Relaxed structures from a DFT study of interstitial C near the interface of SiO2 on the polar faces of 4H-SiC (model 3)

They can include metastable forms and reference structures, such as a clean host or a free molecule. Learned potentials proposed many of the starting structures, and made any amorphous part.

A periodic cell (C92H8O62Si119), relaxed in HSE06:
281
Lattice="11.0972 0 0 -0.4268 11.089 0 -0.2774 0.1456 26.3739" pbc="T T T"
C 4.112 4.5 0.611
C 3.269 7.489 0.591
C 8.027 0.795 0.679
C 5.022 1.532 0.708
C 10.123 3.02 0.737
C 7.126 3.77 0.685
C 5.502 9.651 0.685
C 0.033 0.061 0.756
C 1.95 2.189 0.754
C 1.147 5.227 0.752
C 9.29 5.975 0.797
C 6.305 6.715 0.767
C 0.328 8.179 0.798
C 8.507 8.985 0.819
C 2.406 10.418 0.838
Si 3.707 2.757 1.243
Si 9.766 1.271 1.281
Si 6.731 2.034 1.315
Si 0.721 3.504 1.345
Si 8.841 4.25 1.326
Si 5.84 4.987 1.308
Si 2.859 5.746 1.27
Si 5.005 7.946 1.305
Si 4.181 10.89 1.287
Si -0.111 6.462 1.373
Si 8.022 7.211 1.353
Si 2.025 8.664 1.376
Si 10.224 9.452 1.411
Si 7.17 10.188 1.371
Si 1.62 0.551 1.627
C 9.725 1.283 3.203
C 6.722 2.028 3.202
C 3.717 2.768 3.169
C 0.742 3.505 3.235
C 8.849 4.243 3.219
C 5.853 4.986 3.197
C 2.88 5.736 3.182
C 8.011 7.221 3.235
C 5.004 7.947 3.201
C 7.162 10.168 3.242
C 4.164 10.894 3.2
C -0.102 6.465 3.255
C 2.037 8.671 3.262
C 10.173 9.432 3.286
C 1.61 0.55 3.416
Si 6.296 0.305 3.846
Si 8.434 2.515 3.837
Si 5.431 3.262 3.82
Si 2.454 4.008 3.831
Si 7.57 5.48 3.838
Si 4.579 6.221 3.833
Si 6.718 8.437 3.848
Si 3.341 1.055 3.886
Si 0.306 1.8 3.907
Si 10.559 4.742 3.862
Si 1.607 6.949 3.872
Si 9.721 7.701 3.879
Si 3.739 9.175 3.861
Si 0.766 9.891 3.942
Si 8.876 10.66 3.871
C 6.297 0.303 5.737
C 8.433 2.518 5.734
C 5.438 3.263 5.719
C 2.458 4.006 5.735
C 7.573 5.48 5.733
C 4.585 6.221 5.729
C 6.719 8.434 5.74
C 3.329 1.054 5.771
C 0.318 1.794 5.785
C 10.567 4.745 5.755
C 1.61 6.955 5.764
C 9.717 7.7 5.767
C 3.739 9.179 5.754
C 0.762 9.907 5.811
C 8.867 10.656 5.761
Si 6.72 2.031 6.348
Si 5.863 4.988 6.349
Si 1.611 0.559 6.396
Si 9.71 1.293 6.381
Si 3.74 2.782 6.371
Si 0.752 3.52 6.384
Si 8.858 4.248 6.356
Si 2.886 5.725 6.376
Si -0.099 6.47 6.386
Si 8.005 7.204 6.365
Si 5.013 7.941 6.368
Si 2.04 8.674 6.404
Si 10.145 9.422 6.399
Si 7.153 10.158 6.359
Si 4.17 10.901 6.378
C 6.718 2.03 8.232
C 8.865 4.253 8.238
C 5.863 4.988 8.236
C 8.013 7.207 8.25
C 7.153 10.152 8.241
C 1.608 0.561 8.286
C 9.715 1.292 8.256
C 3.733 2.782 8.255
C 0.755 3.52 8.273
C 2.885 5.727 8.267
C -0.092 6.479 8.275
C 5.009 7.936 8.255
C 2.036 8.679 8.29
C 10.151 9.428 8.281
C 4.162 10.898 8.259
Si 7.154 3.761 8.847
Si 10.992 0.065 8.91
Si 8.004 0.793 8.851
Si 5.003 1.542 8.869
Si 2.035 2.289 8.908
Si 10.138 3.018 8.88
Si 4.16 4.498 8.898
Si 1.181 5.245 8.909
Si 9.3 5.977 8.88
Si 6.303 6.711 8.866
Si 3.305 7.444 8.917
Si 0.329 8.201 8.933
Si 8.447 8.934 8.885
Si 5.444 9.662 8.871
Si 2.457 10.406 8.907
C 8 0.784 10.72
C 7.158 3.759 10.719
C 6.314 6.711 10.744
C -0.108 0.074 10.812
C 4.991 1.538 10.753
C 2.034 2.296 10.809
C 10.132 3.013 10.768
C 4.158 4.5 10.802
C 1.177 5.249 10.804
C 9.315 5.98 10.767
C 3.295 7.438 10.823
C 8.465 8.939 10.772
C 5.443 9.653 10.752
C 2.453 10.408 10.8
C 0.336 8.215 10.85
Si 6.718 2.023 11.291
Si 7.159 10.15 11.349
Si 1.607 0.565 11.418
Si 9.675 1.293 11.395
Si 3.743 2.78 11.445
Si 0.733 3.528 11.402
Si 8.859 4.257 11.364
Si 5.889 4.986 11.359
Si 8.032 7.209 11.359
Si 5.019 7.922 11.375
Si 4.17 10.889 11.379
Si 2.87 5.711 11.474
Si -0.087 6.484 11.453
Si 2.048 8.7 11.486
Si 10.153 9.451 11.481
C 6.715 2.006 13.114
C 8.857 4.274 13.234
C 5.899 4.981 13.219
C 8.05 7.218 13.213
C 5.027 7.885 13.243
C 7.15 10.131 13.212
C 1.609 0.595 13.299
C 9.636 1.293 13.302
C 0.697 3.534 13.277
C 4.188 10.879 13.258
C 3.757 2.779 13.4
C 2.861 5.684 13.427
C -0.067 6.5 13.365
C 2.082 8.724 13.426
C 10.169 9.481 13.438
Si 6.324 0.314 13.763
Si 0.25 1.803 13.816
Si 8.353 2.578 13.844
Si 6.744 8.388 13.78
Si 3.354 1.018 13.894
Si 5.534 3.263 13.864
Si 10.517 4.78 13.909
Si 7.592 5.515 13.863
Si 4.625 6.151 13.877
Si 2.372 3.923 14.023
Si 1.641 7 14.038
Si 9.711 7.718 13.953
Si 3.86 9.158 13.96
Si 0.812 10.003 14.049
Si 8.787 10.66 13.959
H 7.622 5.637 15.326
O 6.421 0.364 15.383
O 0.083 1.876 15.424
H 9.623 7.663 15.431
O 6.722 8.251 15.399
O 3.418 0.847 15.515
C 7.622 2.968 15.504
C 6.416 3.213 15.493
O 10.3 4.874 15.536
O 4.784 5.957 15.483
O 4.24 9.105 15.588
O 8.483 10.667 15.59
O 2.049 3.629 15.651
O 1.737 7.171 15.679
O 1.016 10.253 15.692
Si 7.134 11.023 16.442
Si 1.004 2.65 16.498
Si 5.583 8.705 16.46
Si 2.399 0.174 16.577
Si 10.536 4.888 17.128
Si 4.71 6.035 17.081
Si 1.861 6.763 17.244
O 1.697 1.449 17.307
O 6.364 9.859 17.284
O 7.934 1.088 17.482
O 0.003 3.418 17.505
O 3.182 5.905 17.526
O 5.265 7.503 17.486
O 0.62 5.85 17.573
O 5.497 4.838 17.791
O 2.719 10.548 17.803
O 9.342 5.504 18.035
O 1.815 7.887 18.404
Si 7.608 1.618 18.947
O 7.044 3.128 18.973
Si 5.752 4.072 19.184
O 10.515 7.666 19.433
Si 2.588 10.54 19.418
Si 9.634 6.289 19.45
O 4.491 3.164 19.637
O 6.528 0.655 19.689
Si 0.914 8.239 19.717
O 8.998 1.568 19.777
O 1.164 9.847 19.837
O 3.834 9.618 19.914
O 8.184 6.714 19.999
O 3.074 0.944 20.057
O 6.038 5.19 20.313
O 10.408 5.2 20.381
O 5.863 7.844 20.506
Si 3.861 2.178 20.764
Si 6.784 6.545 20.77
Si 4.778 8.926 21.03
O 1.368 7.639 21.164
Si 6.283 0.585 21.297
Si 9.055 1.671 21.378
O 5.03 1.524 21.676
O 5.591 10.143 21.745
O 2.941 3.055 21.755
O 9.428 3.168 21.799
Si 10.356 4.481 21.823
O 10.124 0.648 22.014
O 7.606 1.225 21.976
O 3.814 8.133 22.045
O 2.783 5.705 22.095
O 7.123 6.371 22.348
Si 2.47 7.283 22.296
O 0.701 4.127 22.429
Si 2.299 4.253 22.619
O 9.64 5.511 22.818
O 8.759 9.633 23.278
Si 8.248 5.987 23.428
Si 9.502 11.06 23.458
O 2.026 7.602 23.86
O -0.128 11.044 24.128
O 2.701 4.193 24.204
O 8.662 7.273 24.293
Si 8.068 8.737 24.432
O 9.02 0.822 24.477
O 7.729 4.932 24.507
O 6.463 8.633 24.54
O 5.261 4.11 24.627
O 7.151 2.438 24.676
O 3.97 9.107 24.697
O 5.952 11.113 24.685
O 4.076 6.4 24.769
Si 3.905 4.819 25.114
Si 3.173 7.73 25.053
Si 7.588 0.998 25.201
Si 6.745 3.879 25.206
Si 5.388 9.679 25.204
Si 0.82 0.405 25.577
O 1.36 1.975 25.729
O 8.553 9.411 25.81
O 1.741 10.564 25.805
H 4.752 1.661 25.984
H 9.881 3.189 26.014
H 0.816 5.364 26.028
H 6.047 6.862 26.047
H 9.043 6.14 26.082
H 0.049 8.335 26.075

A periodic cell (C92H8O62Si119, charge -1, net moment 1 μB), relaxed in HSE06:
281
Lattice="11.0972 0 0 -0.4268 11.089 0 -0.2774 0.1456 26.3739" pbc="T T T"
C 4.113 4.499 0.607
C 3.269 7.487 0.586
C 8.026 0.794 0.677
C 5.023 1.53 0.704
C 10.124 3.018 0.733
C 7.127 3.769 0.682
C 1.148 5.225 0.748
C 5.503 9.65 0.682
C 0.033 0.059 0.752
C 1.951 2.187 0.75
C 9.291 5.973 0.795
C 6.306 6.714 0.763
C 0.328 8.177 0.794
C 8.507 8.986 0.817
C 2.407 10.416 0.833
Si 3.707 2.756 1.242
Si 9.766 1.27 1.281
Si 6.731 2.032 1.315
Si 0.721 3.502 1.343
Si 8.842 4.248 1.326
Si 5.84 4.986 1.307
Si 2.86 5.744 1.269
Si 5.005 7.944 1.304
Si 4.181 10.889 1.286
Si -0.11 6.46 1.373
Si 8.023 7.209 1.351
Si 2.025 8.662 1.374
Si 10.224 9.45 1.411
Si 7.17 10.187 1.371
Si 1.621 0.549 1.624
C 9.725 1.281 3.198
C 6.723 2.027 3.198
C 3.717 2.766 3.164
C 0.743 3.503 3.231
C 8.849 4.241 3.215
C 5.853 4.984 3.193
C 2.881 5.734 3.177
C 8.012 7.22 3.23
C 5.005 7.945 3.196
C 7.161 10.167 3.239
C 4.164 10.892 3.196
C -0.101 6.463 3.251
C 2.037 8.669 3.257
C 10.173 9.43 3.282
C 1.611 0.548 3.411
Si 6.296 0.304 3.846
Si 8.435 2.514 3.837
Si 5.432 3.26 3.821
Si 2.454 4.006 3.831
Si 7.571 5.479 3.838
Si 4.579 6.219 3.833
Si 6.719 8.435 3.848
Si 3.342 1.054 3.886
Si 0.307 1.798 3.907
Si 10.56 4.74 3.862
Si 1.607 6.947 3.872
Si 9.722 7.699 3.879
Si 3.74 9.172 3.86
Si 0.766 9.889 3.942
Si 8.876 10.658 3.871
C 6.298 0.302 5.732
C 8.434 2.517 5.729
C 5.439 3.261 5.714
C 2.459 4.004 5.73
C 7.574 5.479 5.729
C 4.585 6.219 5.725
C 6.719 8.431 5.736
C 3.739 9.177 5.749
C 3.33 1.052 5.766
C 0.318 1.792 5.78
C 10.567 4.743 5.75
C 1.61 6.953 5.76
C 9.717 7.698 5.763
C 0.763 9.904 5.806
C 8.868 10.654 5.756
Si 1.612 0.557 6.397
Si 9.711 1.292 6.382
Si 6.721 2.03 6.351
Si 3.741 2.78 6.373
Si 0.753 3.518 6.386
Si 8.858 4.247 6.359
Si 5.864 4.986 6.352
Si 2.887 5.723 6.378
Si -0.098 6.467 6.388
Si 8.005 7.202 6.368
Si 5.013 7.939 6.37
Si 2.041 8.672 6.405
Si 10.145 9.419 6.4
Si 7.153 10.156 6.36
Si 4.171 10.899 6.379
C 6.719 2.029 8.227
C 8.865 4.251 8.233
C 5.863 4.986 8.232
C 8.012 7.205 8.246
C 7.153 10.15 8.234
C 1.609 0.558 8.279
C 9.716 1.29 8.251
C 3.734 2.78 8.25
C 0.755 3.518 8.268
C 2.887 5.724 8.264
C -0.092 6.477 8.271
C 5.01 7.934 8.251
C 2.036 8.677 8.286
C 10.15 9.425 8.275
C 4.163 10.895 8.252
Si 10.993 0.062 8.911
Si 8.005 0.79 8.854
Si 5.005 1.539 8.873
Si 2.036 2.287 8.91
Si 10.137 3.016 8.885
Si 7.154 3.76 8.853
Si 4.162 4.495 8.904
Si 1.182 5.242 8.91
Si 9.299 5.974 8.884
Si 6.303 6.707 8.871
Si 3.305 7.441 8.919
Si 0.329 8.2 8.934
Si 8.446 8.932 8.888
Si 5.445 9.66 8.873
Si 2.458 10.405 8.908
C 7.999 0.781 10.711
C 4.994 1.536 10.745
C 7.159 3.762 10.716
C 6.312 6.707 10.743
C 5.443 9.651 10.748
C -0.107 0.071 10.801
C 2.036 2.293 10.801
C 10.133 3.012 10.764
C 4.159 4.498 10.801
C 1.178 5.246 10.8
C 9.314 5.977 10.763
C 3.295 7.435 10.82
C 0.337 8.213 10.844
C 8.464 8.936 10.769
C 2.455 10.406 10.795
Si 6.724 2.031 11.308
Si 1.605 0.563 11.414
Si 9.67 1.294 11.403
Si 0.734 3.522 11.402
Si 8.856 4.249 11.38
Si 5.89 4.977 11.379
Si -0.089 6.481 11.449
Si 8.03 7.204 11.364
Si 5.022 7.919 11.377
Si 7.159 10.153 11.351
Si 4.173 10.893 11.378
Si 3.751 2.778 11.457
Si 2.872 5.706 11.478
Si 2.048 8.697 11.485
Si 10.152 9.451 11.479
C 6.719 2.01 13.107
C 8.857 4.273 13.238
C 5.898 4.977 13.229
C 8.046 7.213 13.213
C 5.026 7.886 13.24
C 7.148 10.134 13.21
C 1.609 0.591 13.292
C 9.64 1.289 13.289
C 0.698 3.531 13.272
C 4.19 10.883 13.254
C 3.755 2.777 13.389
C 2.861 5.683 13.425
C -0.067 6.498 13.354
C 2.082 8.721 13.423
C 10.168 9.478 13.431
Si 6.327 0.334 13.764
Si 0.243 1.798 13.804
Si 6.746 8.389 13.777
Si 3.356 1.024 13.886
Si 8.333 2.571 13.889
Si 5.556 3.241 13.911
Si 10.512 4.776 13.9
Si 7.59 5.5 13.889
Si 4.632 6.147 13.881
Si 9.708 7.714 13.944
Si 2.377 3.914 14.015
Si 1.637 6.994 14.031
Si 3.861 9.163 13.951
Si 0.809 10.002 14.04
Si 8.788 10.67 13.951
H 7.638 5.674 15.344
O 6.413 0.365 15.385
O 0.093 1.867 15.415
H 9.63 7.664 15.422
O 6.714 8.259 15.399
O 3.412 0.842 15.509
O 10.347 4.899 15.53
O 4.763 6 15.493
C 7.656 3.039 15.567
C 6.401 3.281 15.558
O 2.05 3.628 15.648
O 4.231 9.119 15.581
O 8.484 10.665 15.583
O 1.712 7.158 15.678
O 1.011 10.248 15.687
Si 7.137 11.036 16.432
Si 1.004 2.648 16.486
Si 5.575 8.724 16.453
Si 2.393 0.174 16.566
Si 10.528 4.877 17.121
Si 4.702 6.062 17.087
Si 1.843 6.751 17.241
O 1.694 1.447 17.305
O 6.364 9.872 17.279
O 7.961 1.068 17.498
O 0.003 3.411 17.501
O 3.172 5.911 17.532
O 5.239 7.538 17.493
O 0.608 5.84 17.602
O 2.709 10.546 17.799
O 5.496 4.914 17.858
O 9.336 5.498 18.035
O 1.797 7.889 18.395
Si 7.611 1.632 18.935
O 7.039 3.136 18.985
Si 5.753 4.083 19.199
Si 9.629 6.282 19.443
O 10.505 7.664 19.446
Si 2.583 10.538 19.409
O 4.489 3.169 19.645
O 6.533 0.666 19.688
Si 0.908 8.235 19.711
O 8.995 1.592 19.785
O 1.162 9.843 19.843
O 3.83 9.616 19.91
O 8.181 6.704 20.003
O 3.073 0.94 20.058
O 6.051 5.161 20.375
O 10.399 5.194 20.387
O 5.856 7.83 20.506
Si 3.861 2.174 20.759
Si 6.784 6.537 20.779
Si 4.777 8.923 21.019
O 1.369 7.633 21.16
Si 6.283 0.585 21.289
Si 9.047 1.679 21.383
O 5.026 1.517 21.677
O 5.594 10.139 21.733
O 2.939 3.047 21.759
O 9.423 3.171 21.828
Si 10.353 4.482 21.828
O 10.12 0.653 22.013
O 7.602 1.22 21.984
O 3.813 8.135 22.042
O 2.787 5.702 22.094
Si 2.471 7.281 22.288
O 0.701 4.129 22.43
O 7.135 6.402 22.362
Si 2.3 4.25 22.615
O 9.648 5.517 22.829
O 8.761 9.632 23.276
Si 8.256 5.995 23.435
Si 9.5 11.062 23.453
O 2.029 7.599 23.856
O -0.129 11.044 24.125
O 2.703 4.192 24.202
O 8.673 7.276 24.309
Si 8.07 8.739 24.433
O 9.021 0.821 24.477
O 7.728 4.935 24.506
O 6.465 8.633 24.537
O 5.263 4.108 24.624
O 7.154 2.439 24.674
O 3.972 9.104 24.693
O 5.951 11.113 24.683
O 4.078 6.398 24.766
Si 3.174 7.727 25.049
Si 3.907 4.817 25.112
Si 7.588 0.997 25.2
Si 6.747 3.88 25.205
Si 5.389 9.678 25.203
Si 0.819 0.404 25.574
O 1.36 1.974 25.724
O 8.55 9.42 25.808
O 1.741 10.563 25.8
H 4.753 1.659 25.98
H 9.881 3.187 26.01
H 0.817 5.363 26.025
H 6.048 6.86 26.043
H 9.045 6.137 26.081
H 0.049 8.333 26.071

A periodic cell (C92H8O62Si119, charge -1, net moment 1 μB), relaxed in HSE06:
281
Lattice="11.0972 0 0 -0.4268 11.089 0 -0.2774 0.1456 26.3739" pbc="T T T"
C 4.112 4.501 0.608
C 3.268 7.49 0.587
C 8.026 0.796 0.679
C 5.023 1.532 0.704
C 1.951 2.188 0.75
C 10.123 3.019 0.733
C 7.127 3.771 0.68
C 1.148 5.226 0.747
C 5.502 9.652 0.682
C 0.033 0.061 0.752
C 9.29 5.975 0.792
C 6.305 6.716 0.763
C 0.328 8.179 0.793
C 8.507 8.986 0.816
C 2.407 10.418 0.834
Si 3.707 2.757 1.242
Si 9.766 1.271 1.282
Si 6.731 2.034 1.316
Si 0.721 3.503 1.343
Si 8.842 4.25 1.325
Si 5.84 4.988 1.307
Si 2.859 5.746 1.269
Si 5.005 7.947 1.304
Si 4.181 10.891 1.287
Si -0.111 6.462 1.37
Si 8.023 7.211 1.351
Si 2.025 8.665 1.375
Si 10.224 9.452 1.411
Si 7.17 10.188 1.372
Si 1.621 0.55 1.625
C 9.726 1.282 3.199
C 6.723 2.028 3.199
C 3.718 2.767 3.164
C 0.743 3.504 3.23
C 8.85 4.243 3.214
C 5.854 4.986 3.192
C 2.881 5.736 3.176
C -0.102 6.465 3.249
C 8.012 7.222 3.23
C 5.005 7.947 3.196
C 7.162 10.168 3.239
C 4.165 10.894 3.196
C 2.037 8.672 3.257
C 10.173 9.432 3.282
C 1.611 0.549 3.411
Si 6.298 0.304 3.849
Si 8.436 2.515 3.839
Si 5.433 3.262 3.821
Si 2.455 4.007 3.83
Si 7.572 5.48 3.838
Si 4.58 6.221 3.832
Si 6.719 8.438 3.849
Si 3.342 1.054 3.886
Si 0.307 1.799 3.908
Si 10.561 4.742 3.861
Si 1.607 6.95 3.87
Si 9.722 7.701 3.878
Si 3.74 9.175 3.861
Si 0.765 9.891 3.944
Si 8.876 10.658 3.874
C 6.3 0.301 5.735
C 8.435 2.517 5.73
C 5.441 3.261 5.714
C 2.461 4.005 5.727
C 10.57 4.744 5.749
C 7.576 5.48 5.727
C 4.586 6.222 5.722
C 6.72 8.434 5.736
C 3.739 9.181 5.75
C 3.33 1.051 5.764
C 0.319 1.792 5.781
C 1.61 6.956 5.756
C 9.719 7.7 5.76
C 0.761 9.906 5.81
C 8.868 10.653 5.758
Si 5.865 4.988 6.349
Si 1.613 0.558 6.4
Si 9.711 1.29 6.385
Si 6.723 2.029 6.351
Si 3.742 2.778 6.37
Si 0.756 3.519 6.385
Si 8.861 4.248 6.357
Si 2.886 5.726 6.372
Si -0.098 6.47 6.386
Si 8.008 7.205 6.365
Si 5.013 7.943 6.368
Si 2.041 8.675 6.407
Si 10.143 9.419 6.406
Si 7.156 10.155 6.37
Si 4.172 10.902 6.384
C 6.722 2.026 8.226
C 3.737 2.775 8.244
C 8.87 4.252 8.23
C 5.864 4.989 8.228
C 8.017 7.208 8.239
C 5.009 7.941 8.246
C 7.159 10.148 8.248
C 1.611 0.559 8.283
C 9.717 1.286 8.253
C 0.761 3.517 8.264
C 2.882 5.73 8.252
C -0.092 6.479 8.268
C 2.038 8.681 8.286
C 10.147 9.422 8.285
C 4.167 10.901 8.259
Si 7.158 3.756 8.844
Si 10.997 0.059 8.915
Si 8.006 0.791 8.866
Si 5.012 1.545 8.883
Si 2.043 2.288 8.915
Si 10.144 3.012 8.878
Si 4.151 4.494 8.882
Si 1.18 5.244 8.905
Si 9.298 5.98 8.882
Si 6.309 6.72 8.857
Si 3.307 7.444 8.915
Si 0.332 8.2 8.937
Si 8.446 8.922 8.912
Si 5.447 9.665 8.879
Si 2.463 10.407 8.912
C 8.002 0.783 10.73
C 10.142 3.002 10.749
C 7.16 3.762 10.702
C 6.317 6.729 10.718
C -0.098 0.061 10.804
C 5.007 1.546 10.765
C 2.047 2.295 10.811
C 4.138 4.496 10.759
C 1.173 5.247 10.791
C 9.315 5.983 10.759
C 3.298 7.439 10.815
C 0.341 8.214 10.846
C 8.459 8.915 10.811
C 5.445 9.66 10.754
C 2.464 10.41 10.799
Si 6.731 2.04 11.335
Si 5.866 5.002 11.289
Si 1.615 0.564 11.421
Si 9.687 1.283 11.397
Si 0.737 3.522 11.4
Si 8.869 4.253 11.351
Si -0.09 6.483 11.448
Si 8.021 7.167 11.424
Si 5.024 7.929 11.374
Si 7.159 10.149 11.376
Si 4.18 10.9 11.392
Si 3.764 2.791 11.473
Si 2.866 5.707 11.461
Si 2.053 8.701 11.486
Si 10.155 9.442 11.496
C 5.817 5.042 13.074
C 6.743 2.017 13.155
C 8.891 4.252 13.177
C 5.023 7.907 13.236
C 7.144 10.119 13.24
C 1.627 0.594 13.299
C 9.666 1.261 13.274
C 0.71 3.529 13.272
C -0.067 6.501 13.349
C 8.022 7.122 13.319
C 4.196 10.894 13.268
C 3.802 2.802 13.425
C 2.843 5.691 13.403
C 2.085 8.728 13.422
C 10.167 9.459 13.449
Si 6.331 0.341 13.781
Si 0.257 1.794 13.799
Si 4.605 6.17 13.829
Si 6.745 8.358 13.806
Si 3.376 1.048 13.898
Si 8.391 2.561 13.894
Si 5.684 3.387 13.901
Si 10.511 4.778 13.872
Si 7.471 5.276 13.9
Si 2.393 3.922 14.012
Si 1.633 7 14.02
Si 9.702 7.686 13.975
Si 3.862 9.173 13.956
Si 0.814 10.003 14.046
Si 8.793 10.658 13.957
C 6.936 3.997 15.175
O 6.409 0.453 15.407
O 0.101 1.866 15.411
O 4.724 6.025 15.446
O 6.711 8.242 15.427
O 3.42 0.86 15.523
O 10.315 4.936 15.509
H 9.685 7.665 15.457
C 7.947 3.088 15.59
O 2.05 3.645 15.648
O 4.232 9.123 15.588
O 8.471 10.673 15.592
O 1.717 7.168 15.668
O 1.02 10.256 15.694
Si 7.124 11.051 16.434
Si 1.008 2.659 16.477
H 8.549 3.183 16.482
Si 5.567 8.712 16.465
Si 2.395 0.187 16.571
Si 4.702 6.041 17.042
Si 10.541 4.909 17.097
Si 1.858 6.766 17.228
O 1.693 1.463 17.309
O 6.338 9.885 17.272
O 7.945 1.064 17.524
O -0.007 3.433 17.472
O 3.177 5.912 17.517
O 5.25 7.505 17.49
O 0.618 5.859 17.592
O 5.463 4.841 17.781
O 2.711 10.561 17.807
O 9.343 5.51 18.02
O 1.812 7.896 18.392
Si 7.591 1.623 18.961
O 7.021 3.13 18.966
Si 5.731 4.082 19.164
Si 9.635 6.285 19.435
O 10.515 7.663 19.441
Si 2.583 10.544 19.415
O 4.48 3.169 19.649
O 6.514 0.666 19.715
Si 0.917 8.236 19.706
O 8.977 1.6 19.804
O 1.164 9.844 19.844
O 3.832 9.624 19.917
O 8.187 6.711 19.994
O 3.069 0.943 20.071
O 6.029 5.197 20.3
O 10.396 5.188 20.375
O 5.872 7.857 20.508
Si 3.853 2.18 20.769
Si 6.782 6.546 20.755
Si 4.778 8.931 21.028
O 1.375 7.633 21.156
Si 6.27 0.593 21.319
Si 9.037 1.687 21.401
O 5.016 1.532 21.697
O 2.926 3.051 21.762
O 9.416 3.18 21.838
Si 10.349 4.49 21.825
O 5.579 10.148 21.76
O 10.114 0.66 22.021
O 7.593 1.23 22.004
O 3.819 8.129 22.042
O 2.787 5.703 22.096
O 7.118 6.368 22.337
Si 2.473 7.282 22.289
O 0.694 4.139 22.434
Si 2.293 4.256 22.621
O 9.643 5.535 22.813
O 8.755 9.636 23.276
Si 8.242 5.991 23.419
Si 9.498 11.063 23.46
O 2.027 7.603 23.854
O -0.13 11.043 24.127
O 2.698 4.196 24.206
O 8.649 7.275 24.292
Si 8.061 8.741 24.43
O 9.019 0.822 24.483
O 7.73 4.928 24.495
O 6.456 8.638 24.534
O 5.261 4.113 24.623
O 7.149 2.439 24.675
O 3.966 9.11 24.694
O 5.948 11.116 24.685
O 4.076 6.401 24.766
Si 3.171 7.731 25.05
Si 3.905 4.82 25.113
Si 7.585 0.999 25.204
Si 6.745 3.881 25.204
Si 5.383 9.683 25.204
Si 0.819 0.405 25.576
O 1.36 1.975 25.723
O 8.549 9.413 25.806
O 1.741 10.565 25.8
H 4.753 1.661 25.981
H 9.881 3.187 26.01
H 0.817 5.363 26.024
H 6.047 6.863 26.043
H 9.042 6.138 26.077
H 0.049 8.337 26.071
